Computed values

[r2SCAN meta-GGA] ordered PtGe0.5Si0.5 [Pm, No. 6], Au at the Pt position (site 2 of 8), 1 in 16 (remark: doubtful: it includes the strain energy of another functional's geometry): substitutional energy = 1.72 eV
[DFT (PBEsol)] ThNiIn [P31m, No. 157], Mg at the In position, 1 in 9: substitutional energy = 0.74 eV
[PET-OMat-S (machine-learned potential)] MnS [R-3m, No. 166], Cd at the Mn position, 1 in 14: substitutional energy = 0.76 eV
[MACE-MPA-0+D3(BJ) (machine-learned potential)] ordered Sc0.5Al0.5N [R-3m, No. 166], Zn at the Al position, 1 in 8: substitutional energy = 3.50 eV
[DFT (PBE)] Ti2InN3 [P-3m1], C substituting for N (next to 3 In and 3 Ti), 1 in 12 (remark: doubtful: it includes the strain energy of another functional's geometry): substitutional energy = 2.14 eV
[r2SCAN meta-GGA] GeSi9 [I-4], P substituting for Si (site 1 of 3), 1 in 27: substitutional energy = 0.31 eV
[DFT-LDA] Al2AsSb [R3m], Zn substituting for Al (next to 3 As and 1 Sb), 1 in 14: substitutional energy = 0.70 eV
[DFT (PBE)] HfZr3O8 [Pmm2], Bi substituting for Zr (site 2 of 2), 1 in 6 (remark: doubtful: it includes the strain energy of another functional's geometry): substitutional energy = 8.09 eV
[PET-MAD-S 1.6 (machine-learned potential)] Sb2Se2Te [R3m, No. 160], Bi at the Te position, 1 in 7 (remark: doubtful: it includes the strain energy of another functional's geometry): substitutional energy = 0.43 eV
[r²SCAN+D3(BJ)] HfSeS [P-3m1, No. 164], Br at the Se position (site 1 of 2), 1 in 16: substitutional energy = -0.07 eV
[r2SCAN meta-GGA] ordered Hf0.5Zr0.5S2 [P2_1/m, No. 11], Sb at the Zr position, 1 in 4 (remark: doubtful: it includes the strain energy of another functional's geometry): substitutional energy = 5.51 eV
[rVV10] W3MoSe4Te4 [Pm], As substituting for Te (site 3 of 4), 1 in 8: substitutional energy = 0.46 eV
[r2SCAN meta-GGA] Ga2NP [P3m1], S substituting for N (site 1 of 2), 1 in 8: substitutional energy = -0.37 eV
[r2SCAN meta-GGA] InB3P2Sb2 [R3m, No. 160], Cd at the In position, 1 in 4 (remark: doubtful): substitutional energy = 0.05 eV
[PET-OMat-S+D3(BJ) (machine-learned potential)] InGaSSe [R3m, No. 160], Pb at the In position, 1 in 7: substitutional energy = 0.99 eV
[PET-MAD-S 1.6 (machine-learned potential)] Cs2SnI6 double perovskite, Bi at the Sn position, 1 in 4: substitutional energy = 0.30 eV